First-principles data

Task: estimate the ωB97M-V//ωB97X-D3(BJ) result for I⁺ fragment ion production via e⁻ + TaI$_{5}$ → TaI$_{4}$ + I⁺ + 2e⁻ in the gas phase (remark: not checked against measurements; includes a large, rough spin-orbit shift).
Answer: thermodynamic energy threshold E$_{thr}$ at 0 K 11.99 eV

Q: What does r²SCAN-D4//ωB97X-D3(BJ) give for the electron-induced heterolytic cleavage SiHFBr → SiHBr⁺ + F⁻ in the gas phase (remark: not checked against measurements)?
A: The thermodynamic energy threshold E$_{thr}$ at 0 K is 10.82 eV.

Q: What does r²SCAN-D4//ωB97X-D3(BJ) give for the gas-phase ion-pair formation e⁻ + GeMeBr → GeBr⁺ + CH3⁻ + e⁻ (remark: not checked against measurements)?
A: The thermodynamic energy threshold E$_{thr}$ at 0 K is 10.01 eV.

Task: estimate the r²SCAN-D4//ωB97X-D3(BJ) result for the gas-phase ion-pair formation e⁻ + SiCl2(NMe2) → SiCl2⁻ + NMe2⁺ + e⁻ (remark: not checked against measurements; a ground state's spin is unsure; the ion is taken intact, though it has a lower isomer).
Answer: thermodynamic energy threshold E$_{thr}$ at 0 K 9.60 eV

Q: What does ωB97M-V//ωB97X-D3(BJ) give for the gas-phase ion-pair formation e⁻ + AsH2(OSiMe3) → AsH2⁻ + OSiMe3⁺ (rearranged) + e⁻ (remark: not checked against measurements)?
A: The thermodynamic energy threshold E$_{thr}$ at 0 K is 8.16 eV.

Task: estimate the PBE0-D3(BJ)//ωB97X-D3(BJ) result for the H⁻ + Ba channel in DEA to gaseous BaH (remark: not checked against measurements).
Answer: thermodynamic energy threshold E$_{thr}$ at 0 K 1.55 eV

Task: estimate the r²SCAN-D4//ωB97X-D3(BJ) result for dissociative electron ionisation of an isolated WClBr₄ molecule giving neutral WBr₄, Cl⁺ and 2 outgoing electrons (remark: not checked against measurements).
Answer: thermodynamic energy threshold E$_{thr}$ at 0 K 15.84 eV

Task: estimate the ωB97M-V//ωB97X-D3(BJ) result for the gas-phase ion-pair formation e⁻ + SiEt(OMe)2 → SiEt(OMe)⁺ + OCH3⁻ + e⁻ (remark: not checked against measurements).
Answer: thermodynamic energy threshold E$_{thr}$ at 0 K 9.47 eV

Task: estimate the B2GP-PLYP-D3(BJ)//ωB97X-D3(BJ) result for the gas-phase ion-pair formation e⁻ + Ru(C4H6)(CO)3 → Ru(CO)3⁻ + 1,3-C4H6⁺ + e⁻ (ligand: butadiene) (remark: not checked against measurements).
Answer: thermodynamic energy threshold E$_{thr}$ at 0 K 9.71 eV

Task: estimate the ωB97M-V//ωB97X-D3(BJ) result for dissociative electron capture by gaseous ZnH(SH) to form the ZnH⁻ anion and neutral SH (remark: not checked against measurements).
Answer: thermodynamic energy threshold E$_{thr}$ at 0 K 2.86 eV

Q: What does PBE0-D3(BJ)//ωB97X-D3(BJ) give for the Cl⁻ + Zn channel in DEA to gaseous ZnCl (remark: not checked against measurements)?
A: The thermodynamic energy threshold E$_{thr}$ at 0 K is -1.30 eV.

Q: What does r²SCAN-D4//ωB97X-D3(BJ) give for the gas-phase dissociative ionization e⁻ + Ta(NtBu)(NH2)3 → Ta(NtBu)(NH2)2 + NH2⁺ + 2 e⁻ (remark: not checked against measurements)?
A: The thermodynamic energy threshold E$_{thr}$ at 0 K is 15.35 eV.

Q: What does CCSD(T)//ωB97X-D3(BJ) give for the gas-phase dissociative electron attachment e⁻ + Hf(NH2)2(NMe2) → Hf(NH2)2 + NMe2⁻ (remark: not checked against measurements; the spin-orbit correction may lower a closed shell slightly too much)?
A: The thermodynamic energy threshold E$_{thr}$ at 0 K is 3.22 eV.

Q: What does PBE0-D3(BJ)//ωB97X-D3(BJ) give for the gas-phase ion-pair formation e⁻ + SnF4(py) → SnF3(py)⁺ + F⁻ + e⁻ (py: pyridine) (remark: not checked against measurements)?
A: The thermodynamic energy threshold E$_{thr}$ at 0 K is 8.43 eV.

Task: estimate the B2GP-PLYP-D3(BJ)//ωB97X-D3(BJ) result for the loss of Br⁻ from WBr₆ on gas-phase electron attachment to leave neutral WBr₅ (remark: not checked against measurements).
Answer: thermodynamic energy threshold E$_{thr}$ at 0 K -1.54 eV

Task: estimate the PBE0-D3(BJ)//ωB97X-D3(BJ) result for the gas-phase reaction e + Au(C$_{2}$H$_{4}$) → C$_{2}$H$_{4}$⁺ + Au + 2e (remark: not checked against measurements).
Answer: thermodynamic energy threshold E$_{thr}$ at 0 K 10.77 eV

Task: estimate the ωB97M-V//ωB97X-D3(BJ) result for dissociative electron capture by gaseous CoF(NH$_{2}$) to form the CoF⁻ anion and neutral NH$_{2}$ (remark: not checked against measurements).
Answer: thermodynamic energy threshold E$_{thr}$ at 0 K 2.03 eV

Task: estimate the B2GP-PLYP-D3(BJ)//ωB97X-D3(BJ) result for F⁺ fragment ion production via e⁻ + CoF$_{2}$ → CoF + F⁺ + 2e⁻ in the gas phase (remark: not checked against measurements; a ground state's spin is unsure).
Answer: thermodynamic energy threshold E$_{thr}$ at 0 K 22.88 eV

Q: What does ωB97M-V//ωB97X-D3(BJ) give for dissociative electron attachment to gas-phase SiF$_{2}$I$_{2}$ yielding I⁻ and SiF$_{2}$I (remark: not checked against measurements)?
A: The thermodynamic energy threshold E$_{thr}$ at 0 K is 0.23 eV.

Task: estimate the B2GP-PLYP-D3(BJ)//ωB97X-D3(BJ) result for electron ionization of gaseous RuCl₃(NH₂) with neutral loss of RuCl₃ to leave NH₂⁺ and 2 free electrons (remark: not checked against measurements).
Answer: thermodynamic energy threshold E$_{thr}$ at 0 K 13.76 eV

Q: What does PBE0-D3(BJ)//ωB97X-D3(BJ) give for dissociative electron attachment to gas-phase Co$_{2}$(CO)$_{8}$ yielding Co(CO)$_{4}$⁻ + Co(CO)$_{4}$ (remark: not checked against measurements)?
A: The thermodynamic energy threshold E$_{thr}$ at 0 K is -1.69 eV.

Q: What does PBE0-D3(BJ)//ωB97X-D3(BJ) give for the gas-phase ion-pair formation e⁻ + SiMe2(NHSiMe3) → SiMe2⁻ + NHSiMe3⁺ (rearranged) + e⁻ (remark: not checked against measurements)?
A: The thermodynamic energy threshold E$_{thr}$ at 0 K is 8.89 eV.

Q: What does CCSD(T)//ωB97X-D3(BJ) give for the gas-phase dissociative electron attachment e⁻ + ZnEt(NCO) → ZnEt + NCO⁻ (remark: not checked against measurements)?
A: The thermodynamic energy threshold E$_{thr}$ at 0 K is 1.13 eV.

Task: estimate the PBE0-D3(BJ)//ωB97X-D3(BJ) result for the gas-phase dissociative ionization e⁻ + BMe3(NH3) → BMe3⁺ + NH3 + 2 e⁻ (remark: not checked against measurements).
Answer: thermodynamic energy threshold E$_{thr}$ at 0 K 10.18 eV

Task: estimate the ωB97M-V//ωB97X-D3(BJ) result for the electron-induced heterolysis WCl$_{2}$(NH$_{2}$) → WCl$_{2}$⁺ + NH$_{2}$⁻ in the gas phase (remark: not checked against measurements).
Answer: thermodynamic energy threshold E$_{thr}$ at 0 K 11.65 eV

Task: estimate the B2GP-PLYP-D3(BJ)//ωB97X-D3(BJ) result for the gas-phase dissociative electron attachment e⁻ + As(vinyl) → As + C2H3⁻ (remark: not checked against measurements).
Answer: thermodynamic energy threshold E$_{thr}$ at 0 K 2.23 eV

Q: What does B2GP-PLYP-D3(BJ)//ωB97X-D3(BJ) give for the gas-phase ion-pair formation e⁻ + Nb(OMe)2 → Nb(OMe)⁺ + OCH3⁻ + e⁻ (remark: not checked against measurements)?
A: The thermodynamic energy threshold E$_{thr}$ at 0 K is 9.85 eV.

Task: estimate the PBE0-D3(BJ)//ωB97X-D3(BJ) result for the gas-phase electron-impact dissociative ionization e + GaF$_{2}$(NH$_{2}$) → GaF(NH$_{2}$)⁺ + F + 2e (remark: not checked against measurements).
Answer: thermodynamic energy threshold E$_{thr}$ at 0 K 13.12 eV

Task: estimate the r²SCAN-D4//ωB97X-D3(BJ) result for the gas-phase dissociative electron attachment e⁻ + TiF4(NMe3) → TiF3(NMe3) + F⁻ (remark: not checked against measurements).
Answer: thermodynamic energy threshold E$_{thr}$ at 0 K 2.57 eV

Q: What does r²SCAN-D4//ωB97X-D3(BJ) give for O⁺ fragment ion production via e⁻ + CrO$_{2}$Br → CrOBr + O⁺ + 2e⁻ in the gas phase (remark: not checked against measurements)?
A: The thermodynamic energy threshold E$_{thr}$ at 0 K is 18.82 eV.

Task: estimate the ωB97M-V//ωB97X-D3(BJ) result for the gas-phase dissociative ionization e⁻ + BH2(SiMe3) → BH(SiMe3)⁺ + H + 2 e⁻ (remark: not checked against measurements).
Answer: thermodynamic energy threshold E$_{thr}$ at 0 K 11.10 eV

Task: estimate the ωB97M-V//ωB97X-D3(BJ) result for the gas-phase dissociative ionization e⁻ + SiH2(iPr) → SiH(iPr) + H⁺ + 2 e⁻ (remark: not checked against measurements).
Answer: thermodynamic energy threshold E$_{thr}$ at 0 K 16.18 eV